DFT results

Task: estimate the r²SCAN-D4//ωB97X-D3(BJ) result for the gas-phase formation of WH(O)F<sub>3</sub> and Al(CH<sub>3</sub>)<sub>2</sub>F from WOF<sub>4</sub> and AlH(CH<sub>3</sub>)<sub>2</sub> via ligand exchange (remark: not checked against measurements).
Answer: molar reaction enthalpy Δ<sub>r</sub>H at T = 298 K -52.6 kJ/mol

Task: estimate the ωB97M(2)//PBE0-D3(BJ) result for the gas-phase reaction BiH2(iPr) → BiH + C3H8 (remark: not checked against measurements; the products need a change of spin).
Answer: single-step barrier height in enthalpy at 298 K 143.9 kJ/mol

Task: estimate the r²SCAN+rVV10 result for Ru5 cluster adsorbed on clean GaN(10-10) (unreacted with the surface) (remark: this method missed its lab check; a larger cell may hold a lower, longer shape).
Answer: energy of the heaped or upright form less the flat-lying form 0.42 eV

Q: What does ωB97M-V//ωB97X-D3(BJ) give for the gas-phase dissociation PGMEA⁺ (rearranged) → CH3OCH2CHCH3 + OAc⁺ (rearranged) (parent molecule: 1-methoxy-2-propyl acetate) (remark: not checked against measurements)?
A: The dissociation energy at 0 K is 3.18 eV.

Task: estimate the RPBE on r²SCAN geometries result for a Co<sub>Ru</sub> center in ruthenium aluminide (Pm-3m) (rich limits set by the pure elements or spontaneous vacancies, ignoring other compounds) (remark: not checked against measurements).
Answer: dissolution energy of Co from bulk Co (Ru-rich) 0.17 eV and dissolution energy of Co from bulk Co (Al-rich) -1.09 eV

Q: What does DFT (r2SCAN) give for H<sub>i</sub>-V<sub>O</sub> in monoclinic hafnium oxide (P2<sub>1</sub>/c) (charge +1, at a 3-fold site of O, C1 symmetry) (remark: the H fills the vacancy)?
A: The average H–Hf bond length over 2 bonds to the defect H is 2.136 Å and the total spin magnetic moment is 0 μB.

Q: What does rev-vdW-DF2//r²SCAN+rVV10 give for the removal of one surface atom as GaF3(g) on reorganized amorphous InGaZnO<sub>4</sub> surface with OH termination after HF adsorption to a coverage of 6.9 nm⁻² (1.16 nm² cell) (remark: not checked against measurements; a rebuilt layer, which a real surface needn't reach; an upper bound; one patch of a glass that a learned potential made)?
A: The energy of removal at the most favourable site found, using surface ligands where any are needed is 3.44 eV.

Task: estimate the DFT (PBEsol) result for the band of the O-H stretch of OH bonded to Si (2 modes per cell) at the reacting site before the step O-H* + Si2Cl6 → O-Si(SiCl3)Cl2* + HCl (SiCl3 = trichlorosilyl) on OH-terminated amorphous SiO<sub>2</sub> (4.1 OH nm⁻²) (1.5 nm² cell) (remark: such values missed their lab check in r2SCAN+rVV10; one small patch, and a learned potential made the glass).
Answer: intensity-weighted mean harmonic frequency 3742 cm^-1

Task: estimate the ωB97X-D3(BJ) result for gaseous Si(OH)3(OMe)⁺ (doublet, cation of: trihydroxy(methoxy)silane).
Answer: ZPE 2.254 eV

Q: What does PBEsol ΔSCF on r²SCAN+rVV10 geometries give for a surface Ru atom (bonded to 9 Ru, and to O and C of the adsorbate; 1.2 Å below the adsorbate-free surface's top heavy atom; one of 2 alike) beside intact adsorbed CoCp(CO)2 on Ru(0001), with a quarter layer of O in hcp hollows (2×2) (coverage 0.99 per nm²) (remark: its lab check passed, but had no case like this)?
A: The binding energy of the Ru 3d5/2 photoemission line (zero at the Fermi level, calibrated using one measured line) is 279.82 eV and the Ru 3d5/2 BE shift from the substrate signal is -0.18 eV.

Task: estimate the hybrid DFT (HSE06) result for S on Se's site in monoclinic As2Se3 (P21/c) (on the 4e site with 2 As neighbours at a mean 2.41 Å).
Answer: only thermodynamically stable charge state 0.00 e

Task: estimate the r²SCAN on r²SCAN+rVV10 geometries result for a surface Cu atom (bonded to H and 9 Cu; level with the adsorbate-free surface's top heavy atom; one of 4 alike) beside the adsorbed product of the step H2 → H* + H* (H2 dissociates at a bond to H) on bare Cu(111) (coverage 1.14 per nm²) (remark: the product may have lower forms).
Answer: Bader effective charge of copper in the ground state 0.07 e and Bader charge on Cu in the core-hole state, including the charge of the hole 0.56 e

Q: What does r²SCAN+rVV10 give for the etch step *NbBr + *Br → NbBr2(g) (the Nb is an adatom, and takes Br from the terrace) on Nb(110) whose terrace holds 0.8 Br atoms per nm² (1.23 nm² cell)?
A: The net Bader charge on the reacting Br atom at the saddle point is -0.69 e.

Task: estimate the r²SCAN+rVV10 result for HfO<sub>2</sub>:Gd (6.25 cat%) in the monoclinic P21/c phase with compensating V_O on 1.56% of sites (clamped to the polar phase's (001) plane at -2% biaxial strain, in its own lowest orientation, one quasi-random Hf30Gd2O63 cell) (remark: not checked against measurements).
Answer: shortest cell edge in the pseudocubic setting 4.936 Å, intermediate pseudocubic lattice constant 5.146 Å and largest of the three pseudocubic cell lengths 5.372 Å

Task: estimate the LDA + Landauer transport result for the bcc Mo(110)/O/bcc Mo(110) junction with 28.5 O atoms per nm² (listed from the bottom up, close-packed rows parallel) (remark: the same calculation in r2SCAN missed its lab check on sharp joins of pure metals; an idealized interface; its magnetic state is unsure; a lower structure may exist).
Answer: specific resistance for spin-up electrons 11.5 fΩ m² and spin-down specific resistance 11.5 fΩ m²

Task: estimate the DFT (r2SCAN) result for indium-doped wurtzite AlN (16.7% of cation sites) ((0001) film at +1% biaxial strain, one quasi-random Al40In8N48 cell, uniform polarization reversal through the layered hexagonal structure) (remark: the same calculation in r2SCAN+rVV10 missed its lab check; real films switch at far lower fields).
Answer: ideal coercive field from the steepest point of the switching energy profile, forward 35.6 MV/cm and intrinsic coercive field for backward switching, from the steepest slope of the energy path 35.5 MV/cm

Q: What does DFT (PBEsol) give for anatase TiO2 with 1 In for Ti and 1 F for O in 8 formula units (lowest arrangement found, stress-free, space group Cmm2, the ideal anatase cell's axes a ≤ b) (remark: the same calculation in r2SCAN+rVV10 missed its lab check)?
A: The soft TO mode frequency for E ∥ a is 246 cm^-1, the soft-mode frequency along the b axis is 104 cm^-1, the c-axis soft-mode frequency is 337 cm^-1, the Δε<sub>soft</sub>/ε<sub>ion</sub> along a is 0.39, the soft-mode fraction of the ionic dielectric constant along b is 0.32 and the Δε<sub>soft</sub>/ε<sub>ion</sub> along c is 0.55.

Task: estimate the RPBE ΔSCF on r²SCAN+rVV10 geometries result for an F atom (bonded to Ti of the surface; one of 2 alike) of reacted F2 (split into 2 × F (on Ti)) on bare, unpassivated (100) TiN (coverage 0.86 per nm²) (remark: not checked against measurements; other products may be lower).
Answer: F 1s core-electron binding energy shift (ΔCEBE) from F-bound F in F<sub>2</sub> vapor, vacuum-referenced by adding the adsorbate-free surface's work function -10.23 eV

Q: What does HISS give for an O vacancy with added 2 F near the interface of amorphous HfO2 on amorphous In2O3 (2.0 Å into the amorphous HfO2 from interface 1) (remark: one site in one model; a lower structure may be missing; not checked against measurements)?
A: The passivation reaction energy referenced to F<sub>2</sub> molecules, with the Fermi level at mid-gap of amorphous In<sub>2</sub>O<sub>3</sub> (negative = exothermic) is -5.25 eV and the passivation energy by reaction with 2 HF molecules and release of H<sub>2</sub>, negative if exothermic, Fermi level at midgap of amorphous In<sub>2</sub>O<sub>3</sub> is 0.83 eV.

Task: estimate the ωB97M-V//r²SCAN+rVV10 result for the reaction Ru(dmbd)(CO)3 → Ru(dmbd)(CO)2* + CO (Ru(dmbd)(CO)3 = tricarbonyl(2,3-dimethylbutadiene)ruthenium) on amorphous Si<sub>3</sub>N<sub>4</sub> with 4.3×10¹⁴ cm⁻² NH<sub>2</sub> and 4.3×10¹⁴ cm⁻² NH (1.16 nm² cell) (remark: r2SCAN+rVV10 missed its lab check on barriers; its edge-sharing tetrahedra may be unusually reactive; one patch of a glass that a learned potential made; the slab has a lower form).
Answer: E<sub>TS</sub> − E<sub>IS</sub>, with the adsorbed state as initial state (IS) 2.08 eV and apparent activation energy relative to the separated reactants 1.24 eV

Q: What does r²SCAN+rVV10 give for the reaction CH3* + H* → CH4(g) (recombinative desorption) at facing atoms of two dimer rows (Si-CH3 and Si-H) on otherwise clean silicon (001)-(2×1) surface (2.36 nm² cell) (remark: a bare dimer is flat rather than buckled in some state)?
A: The R(C-H) in the transition-state geometry, new bond is 1.38 Å, the transition-state interatomic distance of the Si–C bond broken in the reaction is 2.52 Å, the transition-state interatomic distance of the Si–H bond broken in the reaction is 1.80 Å and the lower limit of the transition-state imaginary frequency is 1099 cm^-1.

Task: estimate the PBEsol (partly with r²SCAN force constants) + T-matrix and Boltzmann transport result for a S<sub>C</sub> center in 4H-silicon carbide (P6<sub>3</sub>mc) (4H polytype, hexagonal (h) C site, neutral, 1e20 defects/cm³) (remark: the same calculation in r2SCAN missed its lab check; from a small supercell, whose images affect the defect strongly).
Answer: avg. phonon-defect scattering rate (ΔM only, f = 2 THz) 0.043 ns⁻¹, avg. phonon-defect scattering rate (ΔM only, f = 3 THz) 0.24 ns⁻¹, avg. phonon-defect scattering rate (ΔM only, f = 4 THz) 0.85 ns⁻¹, avg. phonon-defect scattering rate (ΔM only, f = 6 THz) 7.0 ns⁻¹, avg. phonon-defect scattering rate (ΔM only, f = 8 THz) 35 ns⁻¹ and avg. phonon-defect scattering rate (ΔM only, f = 12 THz) 17 ns⁻¹

Q: What does binary-encounter-Bethe (BEB) theory on Hartree-Fock orbitals with an ωB97M-V threshold give for gaseous SbCl4 (name: antimony tetrachloride) (remark: not checked against measurements)?
A: The total electron-impact ionization cross section at the peak is 15.5 Å² and the E(σ<sub>max</sub>) for electron-impact ionization is 70 eV.

Q: What does CCSD(T)//ωB97X-D3(BJ) give for dissociative electron ionisation of an isolated SiH(OH) molecule giving neutral Si(OH), H⁺ and 2 outgoing electrons (remark: not checked against measurements)?
A: The thermodynamic threshold energy at 0 K is 16.75 eV.

Q: What does transition-state theory on r²SCAN+rVV10 give for the reaction Hf(NMe2)4 → Hf(NMe2)3* + NMe2* (Hf(NMe2)4 = tetrakis(dimethylamido)hafnium) on amorphous TiO2 with 4.1 OH per nm² (1.46 nm² cell, gas at 10 Pa) (remark: this method missed its lab check on sticking probabilities; one patch of a glass that a learned potential made; the product can fall back, so it assumes a further step that takes 1 s; with estimated vibrations)?
A: The base-10 logarithm of the per-site net rate in s⁻¹ at 150 °C, assuming no competing reactions is -8.3, the base-10 logarithm of the per-site net rate in s⁻¹ at 250 °C, assuming no competing reactions is -6.4, the base-10 logarithm of the per-site net rate in s⁻¹ at 350 °C, assuming no competing reactions is -6.9 and the base-10 logarithm of the per-site net rate in s⁻¹ at 450 °C, assuming no competing reactions is -8.6.

Q: What does optB88-vdW//rev-vdW-DF2 give for H transfer from adsorbed CH<sub>2</sub>CHC to the Ni/Si-terminated NiSi(010) surface (unit cell with b < a < c) to give CHCHC* and H* (remark: not checked against measurements)?
A: The reaction energy E<sub>rxn</sub>, non-interacting separate adsorbates is 0.18 eV.

Q: What does DFT (PBEsol) give for layered hexagonal (held flat) ZnO with Na on 16.7% of the cation sites and Al on 16.7% of the cation sites (stress-free, one quasi-random Zn32Na8Al8O48 cell) (remark: not checked against measurements)?
A: The relative energy with respect to the wurtzite phase is 73.0 meV per formula unit.

Task: estimate the transition-state theory on r²SCAN-D4//PBE0-D3(BJ) result for the gas-phase reaction SiH2Me2 + HF → SiHMe2F + H2 (remark: not checked against measurements; the barrier from the reactants' complex may be much higher).
Answer: log10 of the pseudo-first-order rate coefficient (s⁻¹) at 200 °C under 100 Pa of the co-reactant -7.6, log10 of the pseudo-first-order rate coefficient (s⁻¹) at 300 °C under 100 Pa of the co-reactant -5.7 and log10 of the pseudo-first-order rate coefficient (s⁻¹) at 400 °C under 100 Pa of the co-reactant -4.4

Task: estimate the r²SCAN ΔSCF on r²SCAN+rVV10 geometries result for a C atom (bonded to H and 2 C) of intact adsorbed acetylacetone (enol) on pristine (0001) facet of α-phase Al<sub>2</sub>O<sub>3</sub> (coverage 0.73 per nm²) (remark: not checked against measurements; at best metastable, as a reacted form is lower; less sure, as electrons probably drifted into a level that the hole pulls down).
Answer: C 1s core-electron binding energy shift (ΔCEBE) from the C whose bonded neighbours are H and 2 C in gas-phase H(acac) 0.48 eV and final-state (screening) part of the C 1s shift (relative to C bonded to H and 2 C in gaseous Hacac) -1.05 eV

Q: What does hybrid DFT (HSE06) give for V2B3 (Cmcm) (remark: not checked against measurements)?
A: The ballistic conductance per unit area across the (111) plane is 0.752 ×10¹⁵ S/m² and the orientation-averaged ballistic conductance per unit area is 0.728 ×10¹⁵ S/m².

Task: estimate the DFT (r2SCAN) result for Sb on Ge's site in diamond-cubic Ge (Fd-3m) (at the measured lattice, charge +1) (remark: such values missed their lab check; one k-point can split like atoms by about 0.3 eV).
Answer: initial-state Ge 2p core-level binding-energy shift relative to the perfect crystal, averaged over 4 atoms 2.6 Å from the defect center 0.44 eV, initial-state Ge 2p core-level binding-energy shift relative to the perfect crystal, averaged over 9 atoms 4.0 Å from the defect center 0.23 eV and initial-state Ge 2p core-level binding-energy shift relative to the perfect crystal, averaged over 2 atoms 4.1 Å from the defect center 0.23 eV

Task: estimate the DFT (r2SCAN) result for tetragonal (P42/nmc) HfO2 with Ce on 6.25% of the cation sites, with the dopants filling adjacent cation planes in turn, normal to the polar phase's c axis (stress-free, Hf30Ce2O64 cell) (remark: the same calculation in r2SCAN+rVV10 missed its lab check).
Answer: ΔE relative to the polar Pca2_1 phase 66.6 meV per formula unit